Computed values

1. CsPbPS4 in Pnma: PBEsol formation energy -0.73 eV per atom
2. GeH6NiO6 in R3: r2SCAN+U+rVV10 formation energy -1.30 eV per atom
3. Cl3H4P in Cmc21: r2SCAN+D4 formation energy -0.50 eV per atom
4. Cl2EuF2Sr in P4mm: r2SCAN formation energy -3.56 eV per atom